Computed values

We ran ωB97M-V/C-PCM//B3LYP-D4 on the aqueous cleavage of the Ge-Si bond of Ge(SiH3)2(OH)-SiH3 (a cluster model of SiGe) by OH⁻ with N(CH3)4⁺ (3 further explicit waters, etchant at 1 mol/L, its parts already together, associative path) (remark: this method missed its lab check; the change with temperature is unreliable; ωB97M-V's barriers for Ge and SiGe are far above those from measured etch rates) and found that its log10 of the Eyring rate constant per bond (s⁻¹) at 80 °C and 1 M preassociated etchant is -0.8. We ran ωB97M-V/C-PCM//B3LYP-D4 on Si-O bond breaking by H2O in the water-solvated SiF$_{3}$-OSi(OH)$_{3}$ cluster model of SiO$_{2}$ (4 additional explicit water molecules, pure water, associative mechanism) (remark: this method missed its lab check; the change with temperature is unreliable) and found that its decadic logarithm of the Eyring–Polanyi rate per bond in s⁻¹ at 80 °C in neat water is 5.2 and its decadic logarithm of the Eyring–Polanyi rate per bond in s⁻¹ at 160 °C in neat water is 4.6. We ran ωB97M-V/C-PCM//B3LYP-D4 on the breaking of the Sc-O bond in a cluster model of Sc$_{2}$O$_{3}$, ScCl$_{2}$(H$_{2}$O)-OSc(OH)$_{2}$(H$_{2}$O), on reaction with HF$_{2}$⁻ in the aqueous phase (extra explicit waters: 3, etchant: 1 M, path: new group binds to the metal first) (remark: this method missed its lab check; the change with temperature is unreliable; the metal has fewer neighbors than in many solids, so may react far more easily than its film; the metal may hold too few waters; ωB97M-V's barriers on metals are below measured ones; forms with a further bridge, which can be much lower, were left out) and found that its log10 k (Eyring, per bond, k in s⁻¹, 80 °C, 1 M etchant) is 2.9. We ran ωB97M-V/C-PCM//B3LYP-D4 on the aqueous cleavage of the Al-P bond of AlCl2(H2O)-PH2 (a cluster model of AlP) by HF (3 further explicit waters, etchant at 1 mol/L, a path on which the metal first binds the new group) (remark: this method missed its lab check; the change with temperature is unreliable; the metal has fewer neighbors than in many solids, so may react far more easily than its film; the metal may hold too few waters; ωB97M-V's barriers on metals are below measured ones) and found that its log10 k (Eyring, per bond, k in s⁻¹, 80 °C, 1 M etchant) is 4.0.